First-principles data

| Crystal | Functional | Remark | Result |
|---|---|---|---|
| bimolecular gas-phase exchange WHCl5 + BH3 → WH2Cl4 + BH2Cl | transition-state theory with Eckart tunneling on CCSD(T)//ωB97X-D3(BJ) (ωB97X-V for some structures) | not checked against measurements; in ωB97M-V at 300 °C it's limited by collisions, so only an upper bound; overstated, as the saddle lies below the reactants; another path may be far faster; its basis overbinds saddles with such heavy atoms, so the barrier is probably too low | log10 rate constant (cm3 molecule-1 s-1, 100 °C, high-P limit) -9.2; log10 rate constant (cm3 molecule-1 s-1, 200 °C, high-P limit) -9.2; log10 rate constant (cm3 molecule-1 s-1, 300 °C, high-P limit) -9.2; log10 rate constant (cm3 molecule-1 s-1, 400 °C, high-P limit) -9.4 |
| the gas-phase silylation ReCl5 + SiH4 → Re(SiH3)Cl4 + HCl | transition-state theory with Eckart tunneling on PW6B95-D3(BJ)//ωB97X-D3(BJ) | not checked against measurements; strong spin-orbit coupling is left out | log10 rate constant (cm3 molecule-1 s-1, 100 °C, high-P limit) -25.8; log10 rate constant (cm3 molecule-1 s-1, 200 °C, high-P limit) -23.0; log10 rate constant (cm3 molecule-1 s-1, 300 °C, high-P limit) -21.1; log10 rate constant (cm3 molecule-1 s-1, 400 °C, high-P limit) -19.8 |
| protonolysis reaction SiH2I2(g) + CH3CH2OH(g) → SiH2IOCH2CH3(g) + HI(g) | transition-state theory with Eckart tunneling on CCSD(T)//ωB97X-D3(BJ) | the same calculation in ωB97M-V missed its lab check on rates; its basis overbinds saddles with such heavy atoms, so the barrier is probably too low | log10 rate constant (cm3 molecule-1 s-1, 100 °C, high-P limit) -18.5; log10 rate constant (cm3 molecule-1 s-1, 200 °C, high-P limit) -17.8; log10 rate constant (cm3 molecule-1 s-1, 300 °C, high-P limit) -17.3; log10 rate constant (cm3 molecule-1 s-1, 400 °C, high-P limit) -16.9 |
| bimolecular gas-phase exchange ReCl5 + SiH2Cl2 → ReHCl4 + SiHCl3 | transition-state theory with Eckart tunneling on r²SCAN-D4//ωB97X-D3(BJ) | not checked against measurements; strong spin-orbit coupling is left out | log10 rate constant (cm3 molecule-1 s-1, 100 °C, high-P limit) -23.0; log10 rate constant (cm3 molecule-1 s-1, 200 °C, high-P limit) -21.3; log10 rate constant (cm3 molecule-1 s-1, 300 °C, high-P limit) -20.2; log10 rate constant (cm3 molecule-1 s-1, 400 °C, high-P limit) -19.4 |
| Sn(CH3)4 + NH2 → Sn(CH2)(CH3)3 + NH3 (abstraction, gas phase) | transition-state theory with Eckart tunneling on PW6B95-D3(BJ)//ωB97X-D3(BJ) | - | log10 rate constant (cm3 molecule-1 s-1, 100 °C, high-P limit) -15.4; log10 rate constant (cm3 molecule-1 s-1, 200 °C, high-P limit) -14.9; log10 rate constant (cm3 molecule-1 s-1, 300 °C, high-P limit) -14.5; log10 rate constant (cm3 molecule-1 s-1, 400 °C, high-P limit) -14.2 |
| gas-phase abstraction Nb((CH3)3CN)(N(CH3)2)3 + CH3 → Nb(CH3C(CH2)(CH3)N)(N(CH3)2)3 + CH4 | transition-state theory with Eckart tunneling on r²SCAN-D4//ωB97X-D3(BJ) | not checked against measurements | log10 rate constant (cm3 molecule-1 s-1, 100 °C, high-P limit) -17.5; log10 rate constant (cm3 molecule-1 s-1, 200 °C, high-P limit) -16.6; log10 rate constant (cm3 molecule-1 s-1, 300 °C, high-P limit) -16.0; log10 rate constant (cm3 molecule-1 s-1, 400 °C, high-P limit) -15.5 |
| protonolysis reaction MoO2(NH2)Br(g) + NH3(g) → MoO2(NH2)2(g) + HBr(g) | transition-state theory with Eckart tunneling on PW6B95-D3(BJ)//ωB97X-D3(BJ) | the same calculation in ωB97M-V missed its lab check on rates | log10 rate constant (cm3 molecule-1 s-1, 100 °C, high-P limit) -22.2; log10 rate constant (cm3 molecule-1 s-1, 200 °C, high-P limit) -20.3; log10 rate constant (cm3 molecule-1 s-1, 300 °C, high-P limit) -19.1; log10 rate constant (cm3 molecule-1 s-1, 400 °C, high-P limit) -18.2 |
| protonolysis reaction Pt(CH3O)(CH3)(CO)2(g) + CH3OH(g) → Pt(CH3O)2(CO)2(g) + CH4(g) | transition-state theory with Eckart tunneling on PBE0-D3(BJ)//ωB97X-D3(BJ) | the same calculation in ωB97M-V missed its lab check on rates | log10 rate constant (cm3 molecule-1 s-1, 100 °C, high-P limit) -39.2; log10 rate constant (cm3 molecule-1 s-1, 200 °C, high-P limit) -34.2; log10 rate constant (cm3 molecule-1 s-1, 300 °C, high-P limit) -30.7; log10 rate constant (cm3 molecule-1 s-1, 400 °C, high-P limit) -28.3 |
| bimolecular gas-phase exchange ZnH(C2H5) + SiH4 → ZnH2 + SiH3CH2CH3 | transition-state theory with Eckart tunneling on r²SCAN-D4//ωB97X-D3(BJ) | not checked against measurements | log10 rate constant (cm3 molecule-1 s-1, 100 °C, high-P limit) -29.7; log10 rate constant (cm3 molecule-1 s-1, 200 °C, high-P limit) -26.2; log10 rate constant (cm3 molecule-1 s-1, 300 °C, high-P limit) -23.9; log10 rate constant (cm3 molecule-1 s-1, 400 °C, high-P limit) -22.2 |
| vapor-phase SiHCl insertion into a bond of GeH4 producing GeH3SiH2Cl | transition-state theory with Eckart tunneling on ωB97M-V//ωB97X-D3(BJ) | this method missed its lab check on rates; a lower saddle may exist; may be far slower at low pressure | log10 rate constant (cm3 molecule-1 s-1, 100 °C, high-P limit) -15.6; log10 rate constant (cm3 molecule-1 s-1, 200 °C, high-P limit) -15.0; log10 rate constant (cm3 molecule-1 s-1, 300 °C, high-P limit) -14.6; log10 rate constant (cm3 molecule-1 s-1, 400 °C, high-P limit) -14.3 |
| the gas-phase ligand exchange WH3Cl3 + SiH4 → WH4Cl2 + SiH3Cl | transition-state theory with Eckart tunneling on CCSD(T)//ωB97X-D3(BJ) | not checked against measurements; its basis overbinds saddles with such heavy atoms, so the barrier is probably too low | log10 rate constant (cm3 molecule-1 s-1, 100 °C, high-P limit) -22.7; log10 rate constant (cm3 molecule-1 s-1, 200 °C, high-P limit) -20.7; log10 rate constant (cm3 molecule-1 s-1, 300 °C, high-P limit) -19.3; log10 rate constant (cm3 molecule-1 s-1, 400 °C, high-P limit) -18.4 |
| the gas-phase protolysis SiI(CH3)2(N(CH3)2) + HI → SiI2(CH3)(N(CH3)2) + CH4 | transition-state theory with Eckart tunneling on r²SCAN-D4//ωB97X-D3(BJ) | the same calculation in ωB97M-V missed its lab check on rates | log10 rate constant (cm3 molecule-1 s-1, 100 °C, high-P limit) -36.1; log10 rate constant (cm3 molecule-1 s-1, 200 °C, high-P limit) -31.4; log10 rate constant (cm3 molecule-1 s-1, 300 °C, high-P limit) -28.3; log10 rate constant (cm3 molecule-1 s-1, 400 °C, high-P limit) -26.1 |
| gas-phase ligand exchange InF3 + Si(CH3)3(N(CH3)2) → In(N(CH3)2)F2 + SiF(CH3)3 | transition-state theory with Eckart tunneling on PBE0-D3(BJ)//ωB97X-D3(BJ) | not checked against measurements; overstated, as the saddle lies below the reactants | log10 rate constant (cm3 molecule-1 s-1, 100 °C, high-P limit) -9.7; log10 rate constant (cm3 molecule-1 s-1, 200 °C, high-P limit) -10.6; log10 rate constant (cm3 molecule-1 s-1, 300 °C, high-P limit) -11.5; log10 rate constant (cm3 molecule-1 s-1, 400 °C, high-P limit) -12.1 |
| gas-phase metathesis of Ti(CH3)Cl3 with SiH3N(CH3)2 to form Ti(N(CH3)2)(CH3)Cl2 and SiH3Cl | transition-state theory with Eckart tunneling on r²SCAN-D4//ωB97X-D3(BJ) | not checked against measurements | log10 rate constant (cm3 molecule-1 s-1, 100 °C, high-P limit) -21.4; log10 rate constant (cm3 molecule-1 s-1, 200 °C, high-P limit) -20.3; log10 rate constant (cm3 molecule-1 s-1, 300 °C, high-P limit) -19.5; log10 rate constant (cm3 molecule-1 s-1, 400 °C, high-P limit) -18.9 |
| CoCl2 + CH3CH2I → Co(C2H5)Cl2I (gas phase, oxidative addition) | transition-state theory with Eckart tunneling on PW6B95-D3(BJ)//ωB97X-D3(BJ) | the same calculation in ωB97M-V missed its lab check on rates; needs a change of spin, so may be far slower; may be far slower at low pressure; backside and radical paths weren't searched | log10 of the second-order rate constant (cm^3 molecule^-1 s^-1) for the S = 3/2 pathway at 100 °C in the infinite-pressure limit -23.7; log10 of the second-order rate constant (cm^3 molecule^-1 s^-1) for the S = 3/2 pathway at 200 °C in the infinite-pressure limit -21.5; log10 of the second-order rate constant (cm^3 molecule^-1 s^-1) for the S = 3/2 pathway at 300 °C in the infinite-pressure limit -20.0; log10 of the second-order rate constant (cm^3 molecule^-1 s^-1) for the S = 3/2 pathway at 400 °C in the infinite-pressure limit -19.0 |
| the gas-phase protolysis GeCl3NH2 + NH3 → GeCl2(NH2)2 + HCl | transition-state theory with Eckart tunneling on r²SCAN-D4//ωB97X-D3(BJ) | the same calculation in ωB97M-V missed its lab check on rates | log10 rate constant (cm3 molecule-1 s-1, 100 °C, high-P limit) -17.9; log10 rate constant (cm3 molecule-1 s-1, 200 °C, high-P limit) -17.1; log10 rate constant (cm3 molecule-1 s-1, 300 °C, high-P limit) -16.6; log10 rate constant (cm3 molecule-1 s-1, 400 °C, high-P limit) -16.2 |
| protonolysis reaction Ta(OH)Br4(g) + H2O(g) → Ta(OH)2Br3(g) + HBr(g) | transition-state theory with Eckart tunneling on r²SCAN-D4//ωB97X-D3(BJ) | the same calculation in ωB97M-V missed its lab check on rates | log10 rate constant (cm3 molecule-1 s-1, 100 °C, high-P limit) -13.3; log10 rate constant (cm3 molecule-1 s-1, 200 °C, high-P limit) -13.4; log10 rate constant (cm3 molecule-1 s-1, 300 °C, high-P limit) -13.4; log10 rate constant (cm3 molecule-1 s-1, 400 °C, high-P limit) -13.4 |
| Sn(CH2)(CH3)3 + OH abstraction channel of the gas-phase O + Sn(CH3)4 reaction | transition-state theory with Eckart tunneling on PBE0-D3(BJ)//ωB97X-D3(BJ) | - | log10 rate constant (cm3 molecule-1 s-1, 100 °C, high-P limit) -11.4; log10 rate constant (cm3 molecule-1 s-1, 200 °C, high-P limit) -11.3; log10 rate constant (cm3 molecule-1 s-1, 300 °C, high-P limit) -11.2; log10 rate constant (cm3 molecule-1 s-1, 400 °C, high-P limit) -11.2 |
| protonolysis reaction BI2CH3(g) + HI(g) → BI3(g) + CH4(g) | transition-state theory with Eckart tunneling on PW6B95-D3(BJ)//ωB97X-D3(BJ) | the same calculation in ωB97M-V missed its lab check on rates | log10 rate constant (cm3 molecule-1 s-1, 100 °C, high-P limit) -29.8; log10 rate constant (cm3 molecule-1 s-1, 200 °C, high-P limit) -26.5; log10 rate constant (cm3 molecule-1 s-1, 300 °C, high-P limit) -24.3; log10 rate constant (cm3 molecule-1 s-1, 400 °C, high-P limit) -22.7 |
| the gas-phase protolysis Ta(CH3O)(CH3)3Cl + CH3OH → Ta(CH3O)2(CH3)3 + HCl | transition-state theory with Eckart tunneling on PW6B95-D3(BJ)//ωB97X-D3(BJ) | the same calculation in ωB97M-V missed its lab check on rates | log10 rate constant (cm3 molecule-1 s-1, 100 °C, high-P limit) -17.5; log10 rate constant (cm3 molecule-1 s-1, 200 °C, high-P limit) -16.9; log10 rate constant (cm3 molecule-1 s-1, 300 °C, high-P limit) -16.4; log10 rate constant (cm3 molecule-1 s-1, 400 °C, high-P limit) -16.1 |
| the gas-phase protolysis SiH(CH3)2(OH) + H2O → SiH(CH3)(OH)2 + CH4 | transition-state theory with Eckart tunneling on PW6B95-D3(BJ)//ωB97X-D3(BJ) | the same calculation in ωB97M-V missed its lab check on rates | log10 rate constant (cm3 molecule-1 s-1, 100 °C, high-P limit) -37.1; log10 rate constant (cm3 molecule-1 s-1, 200 °C, high-P limit) -32.4; log10 rate constant (cm3 molecule-1 s-1, 300 °C, high-P limit) -29.3; log10 rate constant (cm3 molecule-1 s-1, 400 °C, high-P limit) -27.1 |
| MoBr4 + H2O → MoH(OH)Br4 (gas phase, oxidative addition) | transition-state theory with Eckart tunneling on r²SCAN-D4//ωB97X-D3(BJ) | the same calculation in ωB97M-V missed its lab check on rates; a lower saddle may exist; needs a change of spin, so may be far slower; another path, which needs no crossing of spins, may set the rate; may be far slower at low pressure | log10 of the high-pressure-limit rate constant (cm³ molecule⁻¹ s⁻¹) for the singlet pathway at 100 °C -38.1; log10 of the high-pressure-limit rate constant (cm³ molecule⁻¹ s⁻¹) for the singlet pathway at 200 °C -32.8; log10 of the high-pressure-limit rate constant (cm³ molecule⁻¹ s⁻¹) for the singlet pathway at 300 °C -29.4; log10 of the high-pressure-limit rate constant (cm³ molecule⁻¹ s⁻¹) for the singlet pathway at 400 °C -26.9 |
| Ga(C2H4)(C2H5)2 + HBr abstraction channel of the gas-phase Br + Ga(C2H5)3 reaction | transition-state theory with Eckart tunneling on PBE0-D3(BJ)//ωB97X-D3(BJ) | the pair may be trapped as a complex | log10 rate constant (cm3 molecule-1 s-1, 100 °C, high-P limit) -11.1; log10 rate constant (cm3 molecule-1 s-1, 200 °C, high-P limit) -11.3; log10 rate constant (cm3 molecule-1 s-1, 300 °C, high-P limit) -11.3; log10 rate constant (cm3 molecule-1 s-1, 400 °C, high-P limit) -11.3 |
| bimolecular gas-phase exchange MoOF4 + SiCl4 → MoOClF3 + SiCl3F | transition-state theory with Eckart tunneling on CCSD(T)//ωB97X-D3(BJ) | not checked against measurements; part of the path wasn't followed, so the barrier may be higher; its basis overbinds saddles with such heavy atoms, so the barrier is probably too low | log10 rate constant (cm3 molecule-1 s-1, 100 °C, high-P limit) -25.0; log10 rate constant (cm3 molecule-1 s-1, 200 °C, high-P limit) -22.8; log10 rate constant (cm3 molecule-1 s-1, 300 °C, high-P limit) -21.4; log10 rate constant (cm3 molecule-1 s-1, 400 °C, high-P limit) -20.4 |